Calculated properties

Within transition-state theory on rev-vdW-DF2//r²SCAN+rVV10, the reaction C11H19O2* + H2O → Hthd + OH* at a full inhibitor layer of 2,2,6,6-tetramethyl-3,5-heptanedione (enol) (bound by Hthd + OH* → C11H19O2* + H2O; 1.7 per nm²) on amorphous HfO₂ film surface with an areal OH density of 6.7/nm² (1.19 nm² cell, gas at 10 Pa) (remark: r2SCAN+rVV10 missed its lab check on layers' densities and losses; crowded by its periodic images; one patch of a glass that a learned potential made) is found to have a log10 of the net rate per site in s⁻¹ at 150 °C, ignoring competing reactions of -10.0, a log10 of the net rate per site in s⁻¹ at 250 °C, ignoring competing reactions of -7.9, a log10 of the net rate per site in s⁻¹ at 350 °C, ignoring competing reactions of -6.5 and a log10 of the net rate per site in s⁻¹ at 450 °C, ignoring competing reactions of -5.5.
The reaction HfCp(NMe2)3 → C11H22HfN3* + H* (by C-H scission; HfCp(NMe2)3 = (cyclopentadienyl)tris(dimethylamido)hafnium) at a full inhibitor layer of 1-octanethiol (bound by OctSH → C8H17S* + ½ H2; 6.1 per nm²) on clean W(110) (1.48 nm² cell, gas at 10 Pa) was studied in transition-state theory on rev-vdW-DF2//r²SCAN+rVV10 (remark: not checked against measurements; from a constrained structure, not a true saddle; the final products' energy is unknown; the inhibitors move aside, over an unknown barrier; with estimated vibrations), where its log10 of the net rate per site in s⁻¹ at 150 °C, ignoring competing reactions equals -167.8, its log10 of the net rate per site in s⁻¹ at 250 °C, ignoring competing reactions equals -137.1 and its log10 of the net rate per site in s⁻¹ at 350 °C, ignoring competing reactions equals -116.2.
Within transition-state theory on rev-vdW-DF2//r²SCAN+rVV10, the reaction MoOCl4 → MoCl4* + O* on clean Ru(0001) (1.01 nm² cell, gas at 10 Pa) (remark: this method missed its lab check on sticking probabilities; a higher saddle may lie on the way; a lower path may exist; a lower, reacted state exists; with estimated vibrations) is found to have a log10 of the net rate per site in s⁻¹ at 150 °C, ignoring competing reactions of 4.2, a log10 of the net rate per site in s⁻¹ at 250 °C, ignoring competing reactions of 4.2, a log10 of the net rate per site in s⁻¹ at 350 °C, ignoring competing reactions of 4.1 and a log10 of the net rate per site in s⁻¹ at 450 °C, ignoring competing reactions of 4.1.
The reaction [C2H5S]* + MoCl5 → Cl* + [C2H5S]MoCl4* at a full inhibitor layer of ethanethiol (bound by EtSH → C2H5S* + ½ H2; 5.0 per nm²) on bare TiN(100) (1.78 nm² cell, gas at 10 Pa) was studied in transition-state theory on optB88-vdW//r²SCAN+rVV10 (remark: not checked against measurements; from a constrained structure, not a true saddle; in the adsorbed product the ligand only bridges to the surface; its electronic state is in doubt; no saddle was found; other bonds change too; the adsorbed precursor is ionized, so this holds only at about one per cell; the product can fall back, so it assumes a further step that takes 1 s; with estimated vibrations), where its log10 of the net rate per site in s⁻¹ at 250 °C, ignoring competing reactions equals 4.1, its log10 of the net rate per site in s⁻¹ at 400 °C, ignoring competing reactions equals 1.4 and its log10 of the net rate per site in s⁻¹ at 550 °C, ignoring competing reactions equals -1.7.